With r2SCAN+rVV10, for the best-conducting or the mean polarisation, we obtain for PtAuAl3 (space group P3m1) (wavelength: 633, thickness: 10) an energy of the lowest-lying plasmon mode for the most conducting or the mean polarization of 17.51 eV.
With r2SCAN, for the best-conducting or the mean polarisation, we obtain for Pa3ZrS4 (space group Pm-3m) (wavelength: 633, thickness: 10) an energy of the lowest-lying plasmon mode for the most conducting or the mean polarization of 4.54 eV.
Calculations on PdAs2 (space group Pnnm) (wavelength: 633, thickness: 10) with r2SCAN, for the best-conducting or the mean polarisation yield an energy of the lowest-lying plasmon mode for the most conducting or the mean polarization of 19.80 eV.